We ran harmonic transition-state theory on RPBE//rev-vdW-DF2 on NH2N* → NHN* + H* on Ru(10-11) and found that its log10 of the forward rate constant in s⁻¹ at 200 °C is 3.9, its log10 of the forward rate constant in s⁻¹ at 300 °C is 5.3, its log10 of the forward rate constant in s⁻¹ at 400 °C is 6.3 and its log10 of the site-normalized backward rate constant in s⁻¹ at unit coverages, 300 °C is 0.7.

We ran harmonic transition-state theory on optB88-vdW//rev-vdW-DF2 on the reaction of adsorbed cyclo[C(C)CHCHCHCH] with adsorbed O to adsorbed cyclo[C(C)CCHCHCH] and OH on Ir(111) (remark: the same calculation in rev-vdW-DF2 missed its lab check on barriers) and found that its log10 of the forward rate coefficient in s⁻¹ per surface site at 200 °C, for unit coverages of the reactants is -1.5, its log10 of the forward rate coefficient in s⁻¹ per surface site at 300 °C, for unit coverages of the reactants is 1.3, its log10 of the forward rate coefficient in s⁻¹ per surface site at 400 °C, for unit coverages of the reactants is 3.2 and its log10 of the site-normalized backward rate constant in s⁻¹ at unit coverages, 300 °C is 4.9.

We ran harmonic transition-state theory on RPBE//rev-vdW-DF2 on the reaction CH3CHCH2* → CH3CHCH* + H* on Mo/Si-terminated tetragonal MoSi2(110) and found that its log10 of the forward rate constant in s⁻¹ at 200 °C is 7.7, its log10 of the forward rate constant in s⁻¹ at 300 °C is 8.7, its log10 of the forward rate constant in s⁻¹ at 400 °C is 9.4, its log10 of the site-normalized backward rate constant in s⁻¹ at unit coverages, 300 °C is 7.6 and its reactive sticking coefficient at 300 °C (log10) is -8.3.

When the elementary step MoH2* + H* → MoH* + H2* on Mo(111) is calculated with harmonic transition-state theory on rev-vdW-DF2 (remark: this method missed its lab check on barriers), the log10 of the forward rate coefficient in s⁻¹ per surface site at 200 °C, for unit coverages of the reactants is 2.2, the log10 of the forward rate coefficient in s⁻¹ per surface site at 300 °C, for unit coverages of the reactants is 4.3 and the log10 of the forward rate coefficient in s⁻¹ per surface site at 400 °C, for unit coverages of the reactants is 5.8.